Calculated properties

substitutional Sn on Si site 5 (8 Ti and 1 Si neighbors) in the film of the amorphous Ti0.62Si0.38/Si contact (sample 2); r2SCAN (VASP, relaxed, spin orbit: False); ΔE_seg (bulk reference): 0.669 eV; electron injection barrier shift: -0.00397 eV; dopant-induced volume change: 5.06 Å3
Al for Si in the film (site 7, with 6 Ti and 2 Si as neighbours) at a contact of amorphous Ti0.50Si0.50 on Si, sample 1; r2SCAN (our DFT code, unrelaxed); ΔE_seg (bulk reference): -0.828 eV; electron injection barrier shift: 0.0165 eV
Σ7(123) molybdenum grain boundary with sulfur segregated to interstitial site 1, carbon to interstitial site 3 and sulfur to the small-volume substitutional site; LDA (CP2K, unrelaxed, minimal basis); resistance-area product: 0.7631 fΩ m²
O hopping along C(for Si²⁺)-Ge(for Si³⁺)-O at a Si(001)/SiO2 interface, model B (entry 16: Si-Si 2.32 Å, Si-O-Si 138°) at -4.0% strain with charge +1; HSE06 (VASP, on a learned potential's structure); formation energy (references: atom in bulk crystalline Si, host with the same charge): -0.102 eV; E_final − E_initial for the jump: 5.05 eV